formula; space group; system; theory; largest displacement of a host atom [Å]
In3 O6 Sc1; R3; neutral Sc_i defect, cell size N_atoms = 30; DFT-PBE; 0.749